r2SCAN+rVV10 run on MgB2C2 (Cmce) finished: ΔHf = -0.23 eV/atom
r2SCAN+U run on Ge7O20V3 (Cmmm, #65) finished: ρ_calc = 5.74 g/cm³, energy above the convex hull of competing phases = 4 meV/atom
r2SCAN run on Ba2MgO6Te (P-3m1, #164) finished: modulus of rigidity (G) = 71 GPa, elastic modulus (E) = 177 GPa
HSE06 run on H4LiY (I41/a, #88) finished: calculated band gap = 3.63 eV
r2SCAN+rVV10 run on As3Ga3Ge2 (I213, #199) finished: ρ_calc = 5.30 g/cm³, energy above the convex hull of competing phases = 84 meV/atom, cohesive energy of the solid = 3.55 eV/atom
r2SCAN run on Bi2S4Zn (Fd-3m, #227) finished: ΔHf = -0.50 eV/atom
r2SCAN run on W5As (P4/nmm) finished: cell volume per atom = 16.7 Å3/atom
r2SCAN run on HfOs2Si (Fm-3m, #225) finished: ρ_calc = 16.43 g/cm³, energy above the convex hull of competing phases = 161 meV/atom, cohesive energy of the solid = 7.34 eV/atom
HSE06 run on Ga2GeO5 (P-6, #174) finished: calculated direct gap Eg^dir = 4.13 eV
r2SCAN+rVV10 run on AlSbTeZn (Pmn21, #31) finished: net magnetic moment μ = 0.00 μB per atom
HSE06 run on cubic perovskite Cl3MgRb finished: calculated direct gap Eg^dir = 6.22 eV, calculated E_gap with SO coupling = 5.81 eV
r2SCAN run on Ge3Rh5(0001) surface (P63/mcm, #193) finished: surface energy σ = 1.22 J m-2
DD-r2SCANH with spin-orbit coupling run on Be3Te4Zn (Pmn21, #31) finished: calculated band gap = 2.59 eV
r2SCAN+rVV10 run on Hf10Ta2Be4HgSi8Te4 (C2/m) finished: cell volume per atom = 18.9 Å3/atom
r2SCAN run on iridarsenite (As2Ir), (001)-oriented surface finished: surface energy σ = 1.32 J m-2
r2SCAN run on Cs11O14Sb3 (P1, #1), nonmagnetic calculation finished: cell volume per atom = 27.3 Å3/atom